In the lab, Au (Fm-3m) shows a work function of 5.1 eV (approximate). We ran LDA on a hcp gold(0001) slab [P63/mmc] (7.3 Å thick film) and found that its WF is 5.55 eV.